Computed values

PBEsol predicts that Cl2CsI2KPd in P2/m has an aggregate shear-wave velocity VS of 1.247 km/s and a Debye temperature from elastic wave velocities of 125.2 K.
PBEsol predicts that AlScSe3TeZn in P1 has an aggregate shear-wave velocity VS of 1.678 km/s and a Debye temperature from elastic wave velocities of 187.3 K.